DFT results

Q: What does DLPNO-CCSD(T)/CBS//B3LYP-D4 plus ωB97M-V/SMD solvation with no outer waters give for the aqueous complexation reaction [Al(H₂O)₆]³⁺ + C₂F₃O₂⁻ = [Al(C₂F₃O₂)(H₂O)₅]²⁺ + H₂O (ligand, in any protonation state: trifluoroacetate) (remark: the same calculation in ωB97M-V/SMD missed its lab check; the method's mean absolute error on like measurements is 9.5 log units)?
A: The common logarithm of the equilibrium binding constant at 25 °C is 6.8.